Simulation summary

We ran DFT-r2SCAN on the (11-20) face of ScCuOS [R-3m] (thickness t = 7.2 Å) and found that its electron affinity is 3.78 eV.